DFT results

With r2SCAN on HSE06 geometries, we obtain for O-site C in beta-gallium sesquioxide in C2/m (charge +1, spin 1/2, on the O site with 3 Ga at a mean 1.87 Å, about Cs symmetry, nucleus: O with 3 Ga at 1.84 to 1.96 Å, 3.2 Å from the atom with the most spin, mean of 2 alike) (remark: this charge is never the stable one; in a test radical the isotropic part was over 25% off the all-electron value) a Fermi contact hyperfine coupling a$_{iso}$ of ¹⁷O of -5.87 MHz and an A$_{dip}$(¹⁷O) (A∥ = A$_{iso}$ + 2A_dip) of -5.00 MHz.

With DFT-PBEsol, we obtain for titanium at the Σ13 (510)[001] symmetric tilt boundary of body-centered cubic Mo (Γ = 1/0.76 atoms/nm²) (remark: the same calculation in r2SCAN missed its lab check) a minimum segregation energy over all sites, relative to a substitutional site in bulk Mo (negative if bound) of -0.06 eV.

With HSE06 on r2SCAN geometries, we obtain for the 24 Ga atoms in low-density amorphous InGaZnO$_4$ (5.24 g/cm³) (defect-free quenched configuration #8) (remark: such values missed their lab check; a learned potential made the glass) a mean absolute ⁷¹Ga quadrupolar coupling constant C_Q over all sites of 14.5 MHz and a ⟨abs(C_Q)⟩ of ⁷¹Ga over the 23 sites with 4 Ga–O bonds each of 14.7 MHz.

With transition-state theory on r2SCAN+rVV10, we obtain for the reaction [C2H3O2]* + HfCp(OMe)3 → OMe* + [C2H3O2]Hf(C5H5)(OMe)2* (HfCp(OMe)3 = (cyclopentadienyl)trimethoxohafnium) at a full inhibitor layer of acetic acid (bound by AcOH → C2H3O2* + ½ H2; 7.6 per nm²), less one molecule per cell, on bare Ru(0001) surface (lateral cell area 1.57 nm², under 10 Pa of gas) (remark: not checked against measurements; from a constrained structure, not a true saddle; with estimated vibrations) a log10(ν / s⁻¹) of the reaction out of the adsorbed state at 250 °C of 8.4 and a log10(k/s⁻¹) from the adsorbed state at 250 °C of 0.8.

Calculations on a polar o-phase (Pca21) HfO$_2$ (001) film with 8 layers of metal ions and vacuum on both sides (polarized along c, with F⁻ adsorbates on the positive surface and fluorine substituted for oxygen on the negative, each at a coverage of 1 per 26 Å²) with one-shot HSE06 on r2SCAN+rVV10 orbitals and geometries (remark: not checked against measurements; the k-mesh can miss a band edge) yield an E$_{vac}$ − E$_{CBM}$(bulk) at the positive polar face of 1.33 eV and a bulk-referenced electron affinity (negative polarization face) of 2.10 eV.

Calculations on the reaction Al(PMe3)* + PMe3(g) → Al(PMe3)2* at a top Al atom (originally bonded to 3 F and 3 O) on surface-fluorinated α-Al$_2$O$_3$(0001), 10.2 F nm⁻² (rebuilt surface, 1.37 nm² simulation cell) with r2SCAN+rVV10 (remark: not checked against measurements; a state may be metastable; the starting site has a lower form; the surface has many rebuilt forms, and lower ones may exist) yield a reaction energy of the ligand's uptake of -0.14 eV.

With HSE06-D3(BJ)//r2SCAN+rVV10, we obtain for the ligand transfer O* + SOCl2 → O-SOCl* + Cl*, which hands Cl to a top Si atom (originally bonded to 4 O) on amorphous SiO$_2$ containing 1.4 free OH per nm² (1.45 nm² surface cell) (remark: not checked against measurements; one patch of a glass that a learned potential made; the barrier may be largely the molecule's release from another site; the site is in a strained three-membered ring; the surface is metastable, as it has a lower form) a forward activation barrier starting from the adsorbed reactant of 1.77 eV, a TS energy relative to separated reactants of 0.96 eV, an E$_b$,rev of 2.44 eV and an overall activation energy, taken as the largest climb from any state to a later one of 1.77 eV.

Calculations on the reaction Si(nPr)(OMe)3 → Si(nPr)(OMe)2* + OMe* (opening one of the surface's Si-Si bonds; Si(nPr)(OMe)3 = trimethoxy(propyl)silane) on Si(100)-(2×1), with one H on each dimer atom (1.18 nm² cell) with rev-vdW-DF2//r2SCAN+rVV10 (remark: not checked against measurements) yield a ΔE, separated reactants → adsorbed products of 0.01 eV.